{"compound": "O adlayer on the Al-terminated Ni₂Al₃(10-11) surface", "system": "lateral cell area: 1.21 nm²", "method": "r²SCAN+rVV10//rev-vdW-DF2", "remark": "not checked against measurements; the surface itself rearranges", "mean reaction energy per adsorbate for forming the adlayer from O₂(g), at 6.6 nm⁻² [eV]": -4.67, "mean reaction energy per adsorbate for forming the adlayer from O₂(g), at 12.4 nm⁻² [eV]": -4.56}
{"compound": "adlayer of MeCp on Al-terminated D023-ZrAl3(110)", "system": "lateral cell area: 2.45 nm²", "method": "r²SCAN+rVV10//rev-vdW-DF2", "remark": "not checked against measurements; lies above a mixture of thinner and denser layers in rev-vdW-DF2", "adlayer formation energy per adsorbate at 3.3/nm², with gaseous CH₄ and H₂ as reference states [eV]": 6.46}